{"compound": "MgH2", "space_group": "Pbca", "method": "DD-RSH-CAM", "computed DD-RSH-CAM minimum direct gap minus fundamental gap [eV]": 0.00}
{"compound": "AgAlGeSe4", "space_group": "I-4", "method": "DD-RSH-CAM with spin-orbit coupling", "computed DD-RSH-CAM minimum direct gap minus fundamental gap [eV]": 0.00}
{"compound": "Pb3O4", "space_group": "P42/mbc", "method": "DD-RSH-CAM with spin-orbit coupling", "computed DD-RSH-CAM minimum direct gap minus fundamental gap [eV]": 0.03}
{"compound": "CaHf(BO3)2", "space_group": "R-3", "method": "DD-RSH-CAM with spin-orbit coupling", "computed DD-RSH-CAM minimum direct gap minus fundamental gap [eV]": 0.00}